Y2Pd3RhGe4 [P-4m2], neutral Pd-on-Ge antisite (site 2 of 3), 40-atom cell by optB88-vdW → DOS near EF (about ±0.4 eV) 0.517 states/eV per atom
SrLaRh2N2 [P-4m2] by PBEsol → DOS near EF (about ±0.4 eV) 0.390 states/eV per atom
monoclinic WP2 by r²SCAN+SOC → DOS near EF (about ±0.4 eV) 0.297 states/eV per atom
MgRhCo2C [P4/mmm, #123], Mg_Rh^{0} defect, 30-atom host supercell by PBEsol → DOS near EF (about ±0.4 eV) 0.823 states/eV per atom, spin polarisation of the electronic states near the Fermi level -15.05 %, total magnetization of the cell 2.779 μ_B, largest on-site spin moment 0.408 μ_B